lithium bismuth sulfide LiBiS₂ in R3̄m, (0001)-plane biaxial strain: +1.5% by DFT (PBEsol) (remark: without LO-TO splitting) -> top optical phonon 261 cm⁻¹
In₂Ga₂N₃As in Cm by DFT-LDA -> volume 16 Å³ per atom
indium gallium sulfide InGaS₂ in R3m by PET-OMat-S+D3(BJ) (machine-learned potential) -> lowest optical phonon at the zone centre (negative if imaginary) 25.97 cm⁻¹
Mg2SCl2 in R-3m by r2SCAN+D3(BJ) (remark: doubtful) -> hole mass (harmonic mean over directions) 0.694 m_e
intermetallic RuPt₂AuAl₂ in P4̄m2, constrained to the RuPt₂CuAl₂ lattice by optB86b-vdW -> theoretical band gap 0.0 eV
MgZnSeTe in R3m, -1.6% biaxial strain in the (0001) plane by GLLB-SC -> theoretical band gap 2.8 eV
intermetallic Ti₄RhAu in P4/mmm by DFT (r2SCAN) -> volume 16 Å³ per atom
K2Mg2PAs in P4mm by DFT (r2SCAN) -> theoretical band gap 2.0 eV
Cd3HgSe2STe in Cm by DFT (PBEsol) -> shear modulus (Hill average) 14.34 GPa, Young's modulus (Hill average) 39.21 GPa, highest zone-centre vibration of the computed cell 252.4 cm⁻¹, energy of mixing from Cd3HgSe3Te and Cd3HgS3Te in the Cm structure 0.665 meV/atom, Poisson's ratio (Hill average) 0.367, longitudinal speed of sound in a polycrystal 3.328 km/s
intermetallic BaPt₂Au₄ in I4/mmm by DFT (r2SCAN) -> energy of formation -0.4 eV per atom
Hf₂TiS₃Se₃ in P3m1 by rVV10 (remark: without LO-TO splitting) -> top optical phonon 309 cm⁻¹
intermetallic Ag₅Sn in C2 by DFT (PBEsol) -> energy of formation 0.0 eV per atom
tantalum chromium carbide TaCrC in P3m1 by hybrid DFT (HSE06) -> energy of formation 0.0 eV per atom
intermetallic TaNbWCu₃ in Pm by DFT (PBEsol) -> energy of formation 0.2 eV per atom
potassium rhodium selenide KRhSe₂ in R3̄m by DFT (r2SCAN) -> volume 23 Å³ per atom
intermetallic CoAuCu in P3m1 by DFT (r2SCAN) -> volume 14 Å³ per atom